Simulation summary

## Ag1 Ca2 Ni1 (Amm2, orthorhombic)
DFT (r2SCAN) results
plasma frequency: 3.97 eV
rms Fermi velocity: 5.90 ×10⁵ m/s
resistivity times mean free path: 19.3 ×10⁻¹⁶ Ω m²
lowest plasma frequency: 3.17 eV
highest plasma frequency: 4.94 eV
resistivity times mean free path along best axis: 12.9 ×10⁻¹⁶ Ω m²